r²SCAN run on Ni2V4O9 in P-1, (001) surface finished: surface energy per unit area = 1.0 J m-2